Computed values

r2SCAN (VASP) gives substitutional Pd solute on the Al site at a coherent (111) twin boundary in aluminium (space group Fm-3m, #225) (remark: this method missed its lab check) a change in the fault energy per 1% of sites (estimated for a dilute random solution) of 3.5 mJ/m².